## RhInF6 [R-3]
r2SCAN results
calculated band gap: 2.17 eV

## Ti2PtCuAl2 [P-6m2], -1.6% uniaxial strain along [1-100]
PBEsol results
density of states within about 0.2 eV of the Fermi level: 0.848 states/eV per atom
energy relative to the unstrained cell: 2.606 meV/atom
uniaxial stress, positive in tension: -3.480 GPa

## MgGaScO4 [R3m]
PBEsol results
remark: doubtful
hole mass (harmonic mean over directions): 1.458 m_e

## Ru4Al5Ge [Cmmm]
LAK results
density of states within about 0.2 eV of the Fermi level: 0.185 states/eV per atom

## Ir2Ti4Si3Ge [Amm2]
r2SCAN+SOC results
calculated band gap: 0.00 eV

## PbI2, atomically thin sheet, in-plane εxx = εyy = +1%
HSE06@PBE results
calculated band gap: 3.16 eV

## Cs2CeBr6 [P-3m1]
HSE06 results
density: 4.087 g/cm³
mean distance to the nearest neighbour: 3.025 Å
lattice constant a: 7.950 Å
lattice constant c: 6.572 Å
mean distance from the Br site to its first shell of neighbours: 2.764 Å

## AgLiNi4Zr4 [P4/mbm]
SOGGA results
calculated band gap: 0.00 eV